Calculated properties

Formula; Space group; Case; Method; Remark; a_iso(⁶⁷Zn) [MHz]; ⁶⁷Zn anisotropic hyperfine constant b (A∥ = a + 2b) [MHz]
wurtzite ZnO; P63mc; P on O's site, charge 0, spin 1/2, about C1 symmetry, nucleus: Zn with 3 O at 1.95 to 1.98 Å and 1 P at 2.29 Å, 2.29 Å from the atom with the most spin; HSE06; the isotropic part lacks core polarization; 9.41; 5.52
InGaZnO4; P2/m; complex formed by a nitrogen-for-oxygen substitution and an aluminum-for-gallium substitution, Ga and Zn ordered in rows, charge +2, spin 1/2, on the O site with 2 Ga and 2 Zn at a mean 1.99 Å, about Cs symmetry, nucleus: Zn with 3 O at 1.97 to 1.98 Å and 1 N at 2.12 Å, 2.12 Å from the atom with the most spin, mean of 2 alike; PBEsol on HSE06 geometries; the isotropic part lacks core polarization; 21.4; 5.41